First-principles data

| compound | system | functional | remark | result |
|---|---|---|---|---|
| a-HfO2 (6.7 OH/nm²) | reaction Ge2H6 → GeH3* + GeH3*, 1.19 nm² supercell, gas pressure 10 Pa | transition-state theory on rev-vdW-DF2//r²SCAN+rVV10 | this method missed its lab check on sticking probabilities; a lower path may exist; one patch of a glass that a learned potential made; with estimated vibrations | common logarithm of the forward reaction rate coefficient (per second, from the adsorbed state) at 250 °C 1.5 |
| W(110)-(2×1)-O (0.5 ML, threefold hollow sites) | reaction MoO2Cl2 → MoO2Cl* + Cl* at a full inhibitor layer of aniline (bound by aniline → C6H6N* + ½ H2; 3.5 per nm²), less one molecule per cell,, 1.70 nm² supercell, gas pressure 10 Pa | transition-state theory on optB88-vdW//r²SCAN+rVV10 | not checked against measurements; an unconfirmed saddle; with estimated vibrations | common logarithm of the forward reaction rate coefficient (per second, from the adsorbed state) at 400 °C 8.8 |
| clean (0001) facet of Ru | reaction [C4H9Si]H* + Ru(EtCp)2 → [C4H9Si]Ru(EtCp)* + EtCpH (Ru(EtCp)2 = bis(ethylcyclopentadienyl)ruthenium) at a full inhibitor layer of butylsilane (bound by SiH3(nBu) → SiC4H10* + H2; 6.3 per nm²), less one molecule per cell,, 1.57 nm² supercell, gas pressure 10 Pa | transition-state theory on optB88-vdW//r²SCAN+rVV10 | not checked against measurements; from a constrained structure, not a true saddle; the reference layer relaxed to a lower form; with estimated vibrations | common logarithm of the forward reaction rate coefficient (per second, from the adsorbed state) at 250 °C -70.2 |
| a-SiO2 (4.1 OH/nm²) | reaction O-H* + Ru(tmm)(CO)3 → O-Ru(CO)3(tmm·H)* (Ru(tmm)(CO)3 = tricarbonyl(trimethylenemethane)ruthenium) at a full inhibitor layer of benzoic acid (bound by PhCOOH + OH* → C7H5O2* + H2O; 3.4 per nm²), 1.45 nm² supercell, gas pressure 10 Pa | transition-state theory on HSE06-D3(BJ)//r²SCAN+rVV10 | not checked against measurements; from a constrained structure, not a true saddle; one patch of a glass that a learned potential made; other bonds change too; the slab has a lower form; with estimated vibrations | common logarithm of the forward reaction rate coefficient (per second, from the adsorbed state) at 250 °C -20.4 |